Computed values

1. cubic Si (Fd-3m, no. 227), Mn_Si at the 90° Shockley partial, Burgers vector 1/6⟨112⟩, line along ⟨110⟩, glide plane (111), core structure: glide set, with the single-period reconstruction, one defect per 15.4 Å of line: dielectric-dependent r2SCAN hybrid on r2SCAN geometries (remark: the same calculation in r2SCAN missed its lab check) defect–dislocation interaction energy at defect charge q = 0, with attraction counted as positive 1.48 eV
2. cubic SiC (F-43m, no. 216), Ge substituting for Si at the Si core of a 90° Shockley partial, Burgers vector 1/6⟨112⟩, line along ⟨110⟩, glide plane (111), core structure: glide set, with the double-period reconstruction, one defect per 12.3 Å of line: HSE06 on r2SCAN geometries (remark: the same calculation in r2SCAN missed its lab check in Si) defect–dislocation interaction energy at defect charge q = 0, with attraction counted as positive 0.28 eV
3. cubic GaAs (F-43m, no. 216), interstitial Li at the As-core 90° Lomer dislocation, Burgers vector 1/2⟨110⟩, line along ⟨110⟩, glide plane (001), core structure: 5/7 ring, one defect per 16.0 Å of line: dielectric-dependent r2SCAN hybrid on r2SCAN geometries (remark: the same calculation in r2SCAN missed its lab check in Si; may be much too strong, as the cell's other dislocations add to the shear; only the best place tried, as it's hardly bound or is repelled; includes the potential of a charged line, which depends on the cell; the crystal between the cell's cores is strongly sheared) defect–dislocation interaction energy at defect charge q = +1, with attraction counted as positive -0.02 eV